Computed values

r2SCAN+rVV10 predicts that cubic zinc-blende AlN with 12.5% of the cations substituted by Sr and 12.5% by Si (stress-free, Al₃₆Sr₆Si₆N₄₈ SQS supercell, one configuration) has a N effective coordination number of 3.4 and an average bond length lav of N of 1.881 Å.
r2SCAN+rVV10 predicts that zinc blende Al0.67Sc0.33N with Hf on 4.17% of the cation sites and C on 4.17% of the anion sites (stress-free, one quasi-random Al30Sc16Hf2C2N46 cell) has a N effective coordination number of 3.8, an average bond length lav of N of 1.963 Å, a C effective coordination number of 4.0 and an average bond length lav of C of 1.987 Å.